Calculated properties

1. MgCdZn₂O₄ (#25), substitutional Ga impurity at the Cd site, 1-in-4 doping, with -3% equibiaxial strain parallel to (100), a {100} plane of the underlying tetragonal lattice: DFT-LDA substitution energy -1.94 eV
2. Mg₂Zn₃O₅ (#12), substitutional F impurity at the O site (site 1 of 3), substitution level 1/15: DFT (PBE) lattice constant a 9.638 Å, lattice constant b 4.334 Å, lattice constant c 6.807 Å, mean distance from the doped site to its 6 nearest neighbours 2.293 Å, change in volume per atom 2.844 %
3. MgZnSn2O6 (R3): DFT (PBE) bulk modulus 143 GPa
4. (110)-oriented IrNi₂Cu surface (#47), thickness t = 6.3 Å: DFT (PBE) density of states within about 0.2 eV of the Fermi level 1.580 states/eV per atom
5. chromatite (CaCrO₄), (110)-oriented surface, thickness t = 7.8 Å: MS2 (remark: doubtful: it includes the strain energy of another functional's geometry) surface energy 0.50 J/m²
6. (112̄0)-oriented PtSeTe surface (#156), thickness t = 3.9 Å: PET-OMAD-S (machine-learned potential) surface energy 0.72 J/m²
7. (100)-oriented GaAl₄As₅ surface (#44), thickness t = 6.0 Å: DFT-LDA electron affinity 5.25 eV
8. WMoO₆ (#38), 2D sheet, 2-layer slab: DFT-LDA (remark: doubtful) work function 8.28 eV
9. ZrMo₂O₈ (#164): PBE0@PBE calculated band gap 5.63 eV
10. BiSbSeTe₂ (#12): r2SCAN+D3(BJ)-ATM calculated smallest direct gap 0.152 eV
11. CdHgZn₂S₄ (#156), neutral Zn antisite on the Cd site, 32-atom simulation cell, with respect to the elemental phases: DFT (PBEsol) formation energy -0.42 eV
12. InGaSb₂ (#156): PET-MAD-S 1.6 (machine-learned potential) volume 32.0 Å³ per atom
13. NiCuAl (#156), substitutional Ge impurity at the Al site, dopant: Ge, 11.1%: rev-vdW-DF2 density of states within about 0.4 eV of the Fermi level 0.577 states/eV per atom
14. RuCoSi2, (001) film, about 9 Å thick, with Ni for the outermost Ru: DFT (PBEsol) work function 4.70 eV
15. Th2SiGeO8 (I-4m2): DFT-LDA (remark: doubtful) hole mass (harmonic mean over directions) 1.423 m_e
16. (111)-oriented LaIn₃ surface (#221), thickness t = 8.3 Å: PBE+D3(BJ) density of states within about 0.2 eV of the Fermi level 0.962 states/eV per atom
17. CdZnBr₄ (#12), 2D sheet, number of layers: 1: HSE06@PBE ionization potential 7.85 eV
18. Hf₇ZrC₈ (#123), neutral N interstitial, 32-atom simulation cell: revPBE density of states within about 0.4 eV of the Fermi level 0.203 states/eV per atom
19. (110)-oriented face-centered tetragonal In surface, thickness t = 7.3 Å: DFT (PBE) surface energy 0.34 J/m² [experiment: In (I4/mmm): mean surface energy = 0.63 J/m² (generally measured just below melting point)]
20. HfTa₂NbC₄ (#65): MACE-MPA-0 (machine-learned potential) formation energy -0.75 eV per atom
21. ScAlN₂ (#156), substitutional S impurity at the N site (next to 3 Al and 1 Sc), substitution level 1/18: DFT (PBE) lattice constant a 3.366 Å, lattice constant c 5.312 Å, mean distance from the doped site to its 4 nearest neighbours 2.417 Å, change in volume per atom 3.568 %
22. (010)-oriented monoclinic ZrO₂ surface (#14), thickness t = 10.4 Å: DFT (PBEsol) surface energy 2.46 J/m² [experiment: ZrO2 (monoclinic, P21/c): mean surface energy = 3.4 J/m² (surface enthalpy, anhydrous surface, averaged over facets, calorimetry on nanoparticles)]
23. (101̄0)-oriented 1T-NiTe₂ surface, thickness t = 6.7 Å: DFT (PBEsol) mean distance to the nearest neighbour 2.491 Å, distance between the film's outermost nuclei 5.201 Å, shortest distance between two atoms 2.486 Å
24. NaBiS2, (11-20) film, about 8 Å thick ({110} on the underlying cubic axes), with Sb for the outermost Bi: DFT (PBE) calculated band gap 1.73 eV
25. In₂ScAlO₆ (#146): SCAN (remark: doubtful: it includes the strain energy of another functional's geometry) formation energy -2.70 eV per atom
26. InGaSeTe (#8), 2D sheet, 2-layer slab: HSE06@PBE (remark: doubtful) ionization potential 5.41 eV
27. (112̄0)-oriented hexagonal NiS surface, thickness t = 5.1 Å: DFT-LDA density of states within about 0.4 eV of the Fermi level 0.766 states/eV per atom
28. 2H-SiC (P63mc), (10-10) surface, 10.7 Å film, hydrogen-capped: PBE+D3(BJ) electron affinity 2.19 eV
29. (101̄0)-oriented MgS surface (#186), thickness t = 7.0 Å: HSE06@PBE calculated smallest direct gap 3.860 eV
30. ZrSnSe₄ (#164), substitutional In impurity at the Sn site, substitution level 1/4: DFT-LDA (remark: doubtful: the moment doesn't fit the electron count, so bands are partly filled on this k-mesh) net spin moment of the cell 0.705 μB, largest spin moment on one atom 0.106 μB
31. rutile SnO2 (P42/mnm), (100) surface, 7.2 Å film: HSE06@PBE ionization potential 9.16 eV [experiment: SnO2 (P42/mnm): ionisation energy = 7.9 eV]
32. Ni₃Cu₃Al₂ (#115), substitutional Pd impurity at the Ni site (site 2 of 3), substitution level 1/12: DFT (PBEsol) density of states within about 0.4 eV of the Fermi level 0.377 states/eV per atom